ScNbCo₄ (space group F4̄3m) (+2% biaxial strain in the (110) plane, other dimensions held) was studied in r2SCAN, where its average DOS within approximately ±0.2 eV of the Fermi level equals 1.302 states/eV per atom, its strain energy equals 15.01 meV atom⁻¹ and its average in-plane stress (σxx + σyy)/2 (tensile > 0) equals 8.935 GPa.

Mg₂CdHgZn₂Te₆ (space group P2) (+2.4% biaxial strain in the (001) plane, other dimensions held) was studied in vdW-DF-cx, where its calculated smallest direct gap equals 0.463 eV.